Crystal & Space group & Case & Method & Remark & Result & measured \\
\hline
In2Al2NSb3 & R3m & - & PET-OMAD-S (machine-learned potential) & without LO-TO splitting & highest-frequency Γ mode without LO–TO splitting 701 cm-1 & - \\
ordered Sc$_{0.4}$In$_{0.4}$Al$_{0.1}$Ga$_{0.1}$N & Pm & - & DFT-PBEsol & - & unit-cell edge length a 5.520 Å; b lattice parameter 3.186 Å; unit cell dimension c 12.94 Å; crystallographic density D$_x$ 6.457 g/cm³; mean nearest-neighbour (NN) spacing 2.211 Å; ∠(a, c) of the conventional cell 98.18 degrees & - \\
ordered Ba$_{0.5}$Sr$_{0.5}$F$_2$ & P4/nmm & - & HSE06@PBE & - & calculated band-gap energy 8.8 eV & - \\
AlInO$_3$ & Cm & (010)-plane biaxial strain: -1% & DFT-PBE & - & atomic volume 11 Å3/atom & - \\
ordered Hf$_{0.5}$Ti$_{1.5}$N & Amm2 & - & DFT-PBEsol & - & unit-cell edge length a 3.065 Å; b lattice parameter 6.950 Å; unit cell dimension c 7.210 Å; crystallographic density D$_x$ 7.570 g/cm³; mean nearest-neighbour (NN) spacing 2.089 Å; shortest N nearest-neighbour distance 2.069 Å & - \\
CuLiH$_2$ & I$\bar{4}$2d & - & DFT (LDA) & doubtful & hole effective mass (harmonic mean over directions) 0.815 m₀ & - \\
ordered Sn$_{0.5}$Ge$_{0.5}$O$_2$ & Cmmm & (001) plane strained biaxially by +3%, remaining dimensions unchanged & DFT (r2SCAN) & - & calculated band-gap energy 1.2 eV & - \\
MoHfCN & P3m1 & (0001)-plane biaxial strain: -1% & DFT-PBE & - & mean density of states in a window of roughly ±0.2 eV centred on E$_F$ 0.354 states/eV per atom; average electron speed at the Fermi level 3.605 10⁵ m/s & - \\
BaIn4Si3 & P4/mmm & +0.8% uniaxial strain along [100] & revPBE & - & atomic volume 27 Å3/atom & - \\
ordered Ge$_{0.25}$Si$_{0.75}$O$_2$ & Cmmm & - & HSE06@PBE & - & calculated direct gap E$_g$,dir 5.553 eV & - \\
Al$_3$In$_3$Au$_2$Co$_2$ & Pm & - & MACE-MPA-0 (machine-learned potential) & - & atomic volume 18 Å3/atom & - \\
ZrNiSi2 & Pmn21 & - & DFT-PBEsol & - & atomic volume 14 Å3/atom & - \\
CuAl & P$\bar{6}$m2 & - & EAM (force field) & doubtful: it relaxed to a cell whose proportions differ from the given one's by over 8% & wavenumber of the lowest-lying optical phonon at the Brillouin zone centre (negative if imaginary) 115.3 cm-1 & - \\
SrLi$_4$S$_2$Br$_2$ & P4/mmm & - & DFT-PBE & - & low-frequency dielectric constant 10 & - \\
MgNaP & P6$_3$mc & (0001)-plane biaxial strain: +0.75% & DFT-PBE & - & calculated band-gap energy 1.0 eV & - \\
ordered Ge$_{2.5}$Si$_{0.5}$N$_4$ & F$\bar{4}$3m & - & DFT-PBE & - & unit-cell edge length a 8.225 Å; crystallographic density D$_x$ 6.008 g/cm³; mean nearest-neighbour (NN) spacing 1.899 Å; shortest N nearest-neighbour distance 1.828 Å; longest center-to-vertex distance in the N coordination polyhedron 2.030 Å & - \\
Ga$_2$InP$_3$ & P3m1 & (11$\bar{2}$0)-plane biaxial strain: -3.6% & DFT-PBE & - & wavenumber of the lowest-lying optical phonon at the Brillouin zone centre (negative if imaginary) 50.79 cm-1 & - \\
cubic TiBaO$_3$ & Pm$\bar{3}$m & (110) plane strained biaxially by +3%, remaining dimensions unchanged & hybrid DFT (HSE06) & - & calculated band-gap energy 2.8 eV & unstrained TiBaO3 (Pm-3m): band gap 3.41 eV (thermal gap from high-temperature equilibrium conductivity (above 600 C), conductivity minimum vs PO2) \\
Sn$_2$LaKO$_6$ & P4/mmm & (001)-plane biaxial strain: +1.6% & PET-OMat-S (machine-learned potential) & - & atomic volume 14 Å3/atom & - \\
Pb$_3$Si$_3$N$_8$ & R3 & - & DFT-PBEsol & doubtful: the gap is so narrow that the bands may be inverted & hole effective mass (harmonic mean over directions) 1.328 m₀ & - \\
AlGaNSb & P3m1 & - & DFT (LDA) & - & mean density of states in a window of roughly ±0.2 eV centred on E$_F$ 0.259 states/eV per atom & - \\
Zn$_3$CdSSe$_3$ & R3m & - & DFT-PBEsol & - & unit-cell edge length a 8.025 Å; unit cell dimension c 9.868 Å; crystallographic density D$_x$ 5.227 g/cm³; mean nearest-neighbour (NN) spacing 2.409 Å & - \\
VZrSe4 & - & sheet & PW91 & - & total magnetic moment per atom 0.2 Bohr magnetons per atom & - \\
In2GaAlO6 & P-6m2 & +2.4% biaxial strain in the (0001) plane & PBE+D3(BJ) & - & energy difference ΔE with respect to the unstrained lattice 11.22 meV/atom; mean in-plane normal stress in the tension-positive convention 6.122 GPa & - \\
Cu2NiAg & F-43m & - & DFT-PBEsol & - & mean density of states in a window of roughly ±0.2 eV centred on E$_F$ 0.470 states/eV per atom; average electron speed at the Fermi level 5.680 10⁵ m/s & - \\
MgNiO2 & R-3m & +1.2% biaxial strain in the (0001) plane & DFT-PBEsol & - & total magnetic moment per atom 0.0 Bohr magnetons per atom & - \\
AgP2 & P21/c & +4.5% shear strain between [001] and [010] & PW91 & without LO-TO splitting & highest-frequency Γ mode without LO–TO splitting 457 cm-1 & - \\
SnGe$_2$N$_4$ & Imma & (001)-plane biaxial strain: -0.75% & PET-MAD-S 1.6 (machine-learned potential) & - & atomic volume 11 Å3/atom & - \\
Sn$_2$Hf$_4$SiGeO$_{16}$ & Pmmm & ε_[010] = +0.5%, uniaxial & PET-OMat-S (machine-learned potential) & - & energy difference ΔE with respect to the unstrained lattice 0.259 meV/atom; axial stress under uniaxial loading (tensile positive) 1.464 GPa & - \\
AlBN$_2$ & P$\bar{4}$m2 & (001)-plane biaxial strain: -1.2% & PET-OMat-S+D3(BJ) (machine-learned potential) & - & atomic volume 8 Å3/atom & - \\
GaAlNP & P3m1 & - & DFT-PBE & - & unit-cell edge length a 3.491 Å; unit cell dimension c 5.858 Å; crystallographic density D$_x$ 3.806 g/cm³; mean nearest-neighbour (NN) spacing 2.080 Å; shortest Al nearest-neighbour distance 2.065 Å; longest center-to-vertex distance in the Al coordination polyhedron 2.065 Å & - \\
Al$_6$Ni$_2$Ru & P$\bar{3}$m1 & - & LAK & - & atomic volume 16 Å3/atom & - \\